Computed values

crystal; space group; method; density [g/cm³]; mean distance to the nearest neighbour [Å]; lattice constant a [Å]; lattice constant c [Å]; mean distance from the As site to its 6 nearest neighbours [Å]
trigonal InAsSSe₂; P3m1; r2SCAN+rVV10; 5.398; 2.650; 3.823; 9.230; 2.690